1. wurtzite GaN doped with 8.33% La on the cation sites, (0001) layer, -1% biaxial strain, one quasi-random Ga44La4N48 structure, lowest polarization-inversion path found with no constraint on the path, 48 formula units: HSE06 on r2SCAN+rVV10 geometries calculated band gap (at the transition state) 2.75 eV